Within PBEsol, CaIrSn in P4/nmm, tetragonal is found to have an elastic constant C33 of 109.7 GPa, an elastic constant C44 of 20.63 GPa, a Poisson's ratio (Hill average) of 0.286, a longitudinal speed of sound in a polycrystal of 3.744 km/s, a transverse speed of sound in a polycrystal of 2.050 km/s and an elastic Debye temperature of 241.0 K.
Ru<sub>3</sub>P<sub>2</sub> in P-3m1, trigonal was studied in HSE06, where its elastic constant C33 equals 340.6 GPa, its elastic constant C44 equals 177.8 GPa, its Poisson's ratio (Hill average) equals 0.313, its longitudinal speed of sound in a polycrystal equals 6.717 km/s, its transverse speed of sound in a polycrystal equals 3.507 km/s and its elastic Debye temperature equals 491.1 K.
Within HSE06, MoTaNbC<sub>3</sub> in P-3m1, trigonal is found to have an elastic constant C33 of 605.2 GPa, an elastic constant C44 of 270.0 GPa, a Poisson's ratio (Hill average) of 0.228, a longitudinal speed of sound in a polycrystal of 7.935 km/s, a transverse speed of sound in a polycrystal of 4.711 km/s and an elastic Debye temperature of 704.5 K.
Within HSE06, La<sub>4</sub>Zn<sub>2</sub>O in I4/mmm, tetragonal is found to have an elastic constant C33 of 88.28 GPa, an elastic constant C44 of 15.44 GPa, a Poisson's ratio (Hill average) of 0.313, a longitudinal speed of sound in a polycrystal of 3.807 km/s, a transverse speed of sound in a polycrystal of 1.987 km/s and an elastic Debye temperature of 220.1 K.
Within PBEsol, BaAuGa<sub>2</sub>Si in I4mm, tetragonal is found to have an elastic constant C33 of 105.1 GPa, an elastic constant C44 of 45.36 GPa, a Drude plasma energy (mean over directions) of 4.554 eV, a Drude plasma energy (in the basal plane) of 4.942 eV, a Drude plasma energy (along c) of 3.659 eV and a resistivity times mean free path, ρλ (mean over directions) of 16.95 10⁻¹⁶ Ω m².
Rb<sub>2</sub>AsOF<sub>5</sub> in I4mm, tetragonal was studied in PBEsol, where its elastic constant C33 equals 26.63 GPa, its elastic constant C44 equals 7.97 GPa, its Poisson's ratio (Hill average) equals 0.310, its longitudinal speed of sound in a polycrystal equals 2.740 km/s, its transverse speed of sound in a polycrystal equals 1.439 km/s and its elastic Debye temperature equals 184.4 K.
Zr<sub>6</sub>Ga<sub>2</sub>P in P-62m, hexagonal was studied in PBEsol, where its elastic constant C33 equals 196.2 GPa, its elastic constant C44 equals 68.83 GPa, its Poisson's ratio (Hill average) equals 0.281, its longitudinal speed of sound in a polycrystal equals 5.596 km/s, its transverse speed of sound in a polycrystal equals 3.088 km/s and its elastic Debye temperature equals 381.2 K.
Within r²SCAN, Zn5Pb in R32 is found to have an elastic constant C33 of 62.95 GPa, an elastic constant C44 of 9.73 GPa, a Poisson's ratio (Hill average) of 0.423, a longitudinal speed of sound in a polycrystal of 2.993 km/s, a transverse speed of sound in a polycrystal of 1.093 km/s and an elastic Debye temperature of 139.3 K.